Simulation summary

crystal & space group & system & theory & remark & result \\
\hline
m-HfO$_{2}$ & - & H$_\text{i}$-Sr$_\text{Hf}$ complex, charge 0, spin 1/2, about C1 symmetry, nucleus: Sr with 7 O at 2.30 to 2.49 Å and 1 H at 2.75 Å, part of the defect, 2.36 Å from the atom with the most spin & r²SCAN on HSE06 geometries & this charge is never the stable one & net unpaired spin inside the atomic Voronoi polyhedron 0.018 electrons \\
HfZrO$_{4}$ & Pc & Va$_\text{O}$-Si$_\text{Hf}$ complex, polar orthorhombic phase, Hf and Zr in alternate (001) planes, charge +1, spin 1/2, on the O site with 2 Hf and 2 Zr at a mean 2.19 Å, about C1 symmetry, nucleus: Zr with 6 O at 2.06 to 2.27 Å, 3.4 Å from the atom with the most spin & PBEsol on HSE06 geometries & this charge is never the stable one & net unpaired spin inside the atomic Voronoi polyhedron 0.166 electrons \\
zinc-blende SiGe & F$\bar{4}$3m & Ag$_\text{Si}$ defect, an ordered alloy, charge -2, spin 1/2, about C1 symmetry, nucleus: Si with 4 Ge at 2.39 to 2.41 Å, 2.39 Å from the atom with the most spin & r²SCAN on HSE06 geometries & - & net unpaired spin inside the atomic Voronoi polyhedron 0.033 electrons \\
cubic In$_{2}$O$_{3}$ & - & Ti$_\text{In}$-N$_\text{O}$ complex, charge +3, spin 1/2, on the In site with 6 O at a mean 2.19 Å, about C1 symmetry, nucleus: Ti with 5 O at 1.94 to 2.00 Å and 1 N at 1.97 Å, part of the defect, 1.97 Å from the atom with the most spin & DFT-HSE06 & - & net unpaired spin inside the atomic Voronoi polyhedron -0.024 electrons; net s-electron spin within the atom's projector augmented-wave sphere -0.001 electrons; p-orbital spin population in the atom's PAW sphere -0.002 electrons; atomic d spin population ρ$_{d}$ (PAW sphere) -0.027 electrons \\
2H-AlN & - & Os$_\text{Al}$ defect, charge 0, spin 1/2, about Cs symmetry, nucleus: Os with 4 N at 2.00 to 2.14 Å, part of the defect and with the most spin & r²SCAN on HSE06 geometries & - & net unpaired spin inside the atomic Voronoi polyhedron 0.623 electrons \\
3C-SiC & - & Va$_\text{C}$-B$_\text{C}$ complex, 3C polytype, charge 0, spin 1/2, about Cs symmetry, nucleus: Si with 3 C at 1.86 to 1.91 Å, 3.19 Å from the atom with the most spin, mean of 2 alike & DD-PBE0 on HSE06 geometries & - & net unpaired spin inside the atomic Voronoi polyhedron 0.145 electrons \\
corundum (Al$_{2}$O$_{3}$) & - & Mg$_\text{Al}$-Hf$_\text{Al}$ complex, charge +1, spin 1/2, about C1 symmetry, nucleus: Al with 6 O at 1.85 to 1.95 Å, 3.28 Å from the atom with the most spin & DFT-HSE06 & - & net unpaired spin inside the atomic Voronoi polyhedron -0.001 electrons; net s-electron spin within the atom's projector augmented-wave sphere -0.001 electrons; p-orbital spin population in the atom's PAW sphere -0.001 electrons \\
alpha-quartz SiO$_{2}$ & - & Re$_\text{Si}$ defect, charge +1, spin 1, about C2 symmetry, nucleus: Si with 4 O at 1.60 to 1.66 Å, 3.21 Å from the atom with the most spin, mean of 2 alike & PBEsol on HSE06 geometries & - & net unpaired spin inside the atomic Voronoi polyhedron 0.011 electrons \\
diamond-cubic Ge & Fd$\bar{3}$m & Va$_\text{Ge}$-In$_\text{Ge}$ complex, at the measured lattice, charge 0, spin 1/2, about C2h symmetry, nucleus: Ge with 4 Ge at 2.45 to 2.46 Å, 8.22 Å from the atom with the most spin, mean of 2 alike & r²SCAN on HSE06 geometries & probably depends on the cell's size; sensitive to the k-mesh & net unpaired spin inside the atomic Voronoi polyhedron 0.005 electrons \\
monoclinic ZrO2 & P21/c & Nb on Zr's site, charge 0, spin 1/2, about C1 symmetry, nucleus: Nb with 7 O at 2.00 to 2.27 Å, part of the defect and with the most spin & r²SCAN on HSE06 geometries & - & net unpaired spin inside the atomic Voronoi polyhedron 0.736 electrons \\
zinc-blende GaAs & - & Sn$_\text{As}$ defect, charge 0, spin 1/2, about C1 symmetry, nucleus: Sn with 4 Ga at 2.54 to 2.65 Å, part of the defect and with the most spin & r²SCAN on HSE06 geometries & probably depends on the cell's size; sensitive to the k-mesh & net unpaired spin inside the atomic Voronoi polyhedron 0.179 electrons \\
diamond cubic Si & Fd$\bar{3}$m & C$_\text{Si}$-Bi$_\text{Si}$ complex, charge 0, spin 1/2, about C3v symmetry, nucleus: Si with 4 Si at 2.33 to 2.36 Å, 6.46 Å from the atom with the most spin, mean of 3 alike & DFT-HSE06 & - & net unpaired spin inside the atomic Voronoi polyhedron 0.016 electrons; atomic d spin population ρ$_{d}$ (PAW sphere) 0.002 electrons \\
beta-Si$_{3}$N$_{4}$ & P6$_{3}$/m & Mg$_\text{Si}$-Ge$_\text{Si}$ complex, charge -1, spin 1/2, about Cs symmetry, nucleus: Si with 4 N at 1.65 to 1.77 Å, 3.48 Å from the atom with the most spin, mean of 2 alike & DFT-HSE06 & - & net unpaired spin inside the atomic Voronoi polyhedron 0.000 electrons; p-orbital spin population in the atom's PAW sphere -0.001 electrons; atomic d spin population ρ$_{d}$ (PAW sphere) 0.001 electrons \\
hexagonal La2O3 & P-3m1 & F on O's site next to Ge on La's site, charge -1, spin 1/2, on the O site with 4 La at a mean 2.39 Å, about C1 symmetry, nucleus: F with 3 La at 2.45 to 2.50 Å and 2 O at 2.79 to 2.80 Å, part of the defect, 3.21 Å from the atom with the most spin & PBEsol on HSE06 geometries & this charge is never the stable one & net unpaired spin inside the atomic Voronoi polyhedron 0.006 electrons \\
zinc-blende GaP & - & Hf$_\text{Ga}$ defect, charge 0, spin 1/2, about D2 symmetry, nucleus: Ga with 4 P at 2.35 to 2.36 Å, 7.74 Å from the atom with the most spin, mean of 4 alike & DFT-HSE06 & - & net unpaired spin inside the atomic Voronoi polyhedron 0.002 electrons \\
rutile SnO$_{2}$ & P4$_{2}$/mnm & Cr$_\text{Sn}$ defect, charge 0, spin 1, about D2h symmetry, nucleus: Sn with 6 O at 2.05 to 2.08 Å, 3.16 Å from the atom with the most spin, mean of 2 alike & DFT-HSE06 & - & net unpaired spin inside the atomic Voronoi polyhedron 0.007 electrons; net s-electron spin within the atom's projector augmented-wave sphere 0.007 electrons; p-orbital spin population in the atom's PAW sphere 0.004 electrons; atomic d spin population ρ$_{d}$ (PAW sphere) 0.001 electrons \\
beta-Ga$_{2}$O$_{3}$ & C2/m & Se$_\text{O}$ defect, charge +1, spin 1/2, on the O site with 3 Ga at a mean 1.91 Å, about C1 symmetry, nucleus: Se with 3 Ga at 2.32 to 2.51 Å and 1 O at 2.56 Å, part of the defect and with the most spin & r²SCAN on HSE06 geometries & this charge is never the stable one & net unpaired spin inside the atomic Voronoi polyhedron 0.522 electrons \\
rutile GeO2 & P42/mnm & Fe on Ge's site, charge +1, spin 3/2, about D2h symmetry, nucleus: Ge with 6 O at 1.87 to 1.97 Å, 3.47 Å from the atom with the most spin, mean of 4 alike & PBEsol on HSE06 geometries & not a gapped ground state in this method & net unpaired spin inside the atomic Voronoi polyhedron 0.000 electrons \\
zinc-blende InP & - & Si$_\text{P}$ defect, charge 0, spin 1/2, about Cs symmetry, nucleus: P with 4 In at 2.55 to 2.57 Å, 4.16 Å from the atom with the most spin & DFT-HSE06 & sensitive to the k-mesh & net unpaired spin inside the atomic Voronoi polyhedron 0.027 electrons; net s-electron spin within the atom's projector augmented-wave sphere 0.001 electrons; p-orbital spin population in the atom's PAW sphere 0.016 electrons \\
rutile TiO$_{2}$ & P4$_{2}$/mnm & Re$_\text{Ti}$ defect, charge 0, spin 3/2, about D2h symmetry, nucleus: Re with 6 O at 2.00 Å, part of the defect and with the most spin & PBEsol on HSE06 geometries & - & net unpaired spin inside the atomic Voronoi polyhedron 1.774 electrons \\
tetragonal SrTiO$_{3}$ & I4/mcm & Ag$_\text{Ti}$ defect, charge -2, spin 1/2, about Ci symmetry, nucleus: Ti with 6 O at 1.84 to 2.01 Å, 3.89 Å from the atom with the most spin, mean of 2 alike & PBEsol on HSE06 geometries & some of the distortion may be the host's own & net unpaired spin inside the atomic Voronoi polyhedron 0.024 electrons \\
cubic diamond (C) & - & Sn$_\text{C}$-O$_\text{C}$ complex, charge +1, spin 1/2, about Cs symmetry, nucleus: C with 4 C at 1.53 to 1.55 Å, 2.32 Å from the atom with the most spin, mean of 2 alike & r²SCAN on HSE06 geometries & - & net unpaired spin inside the atomic Voronoi polyhedron 0.044 electrons \\
zircon-type HfSiO$_{4}$ & - & P$_\text{Si}$-B$_\text{Si}$ complex, charge +1, spin 1/2, about Cs symmetry, nucleus: Hf with 8 O at 2.06 to 2.32 Å, 2.32 Å from the atom with the most spin & r²SCAN on HSE06 geometries & - & net unpaired spin inside the atomic Voronoi polyhedron -0.007 electrons \\